Calculated properties

At the hybrid DFT (HSE06) level, an O-O dimer formed by self-trapped holes (peroxide, defect charge +2) in an amorphous oxide with cation ratio In:Ga:Zn = 1:3:2 (Fermi level at the conduction band minimum, against the perfect film) (remark: a learned potential made the glass; not checked against measurements, and a related check on crystals missed) shows a standard deviation over sites at the top of the valence band of the formation energy (charge +2) of 0.33 eV.

According to HISS, self-trapped holes (a peroxide at charge +2) in amorphous In-Ga-Zn oxide (In:Ga:Zn = 4:1:1) (Fermi level at the conduction band minimum, against the perfect film) (remark: a learned potential made the glass; not checked against measurements, and a related check on crystals missed) has a standard deviation over sites at the top of the valence band of the formation energy (charge +2) of 0.24 eV.